Within PBEsol ΔSCF on HSE06 geometries, an Al atom (bonded to 5 O at 1.80 to 1.92 Å; 2.3 Å from the defect's centre; 2.1 Å into the amorphous Al2O3 from the interface) at an O vacancy with added F (charge +1; 2.1 Å into the amorphous Al2O3 from the interface) in a stack of non-crystalline Al2O3 layer over a non-crystalline InGaZn4O7 underlayer (remark: atoms' shifts narrowly missed their lab check; one small model of the interface; the frozen core made Al's shifts 12% off in test molecules) is found to have a defect-induced shift in the Al 2p binding energy of the same atom of 0.54 eV, an Al 2p chemical shift due to initial-state effects, relative to the same atom in the defect-free system of 0.48 eV and a core-hole screening contribution to the Al 2p shift with respect to the same atom in the absence of the defect of 0.06 eV. Within HISS, an oxygen vacancy defect (VO) in ceria (CeO2) (spin-polarized, total moment 0 μB at charge state +2 and 1 μB at charge state +1) (remark: such values missed their lab check) is found to have a PL FWHM (0 K, hole capture, initial charge +1) of 0.55 eV. Within r2SCAN on r2SCAN+rVV10 geometries, a Si atom (in C3H9Si; bonded to 3 C, and to O of the surface) of reacted SiMe3(OMe) (split into C3H9Si (on O) and CH3O (on Zr)) on pristine (-111) facet of m-ZrO2 (adsorbed at an areal density of 0.75/nm²) (remark: other products may be lower) is found to have a ground-state q_Bader(Si) of 2.90 e, a final-state Bader charge of Si, including the core-hole charge of 2.25 e and an adsorbate Bader electron gain in the core-hole state (overstates charge transfer) of 0.25. Within RPBE//rev-vdW-DF2, the reaction CH3CCH* → CH2CCH* + H* on Mo/Si-terminated tetragonal MoSi2(110) is found to have an activation energy from the adsorbed reactant of 1.12 eV and an ETS − E(gas-phase reactant) of -0.93 eV.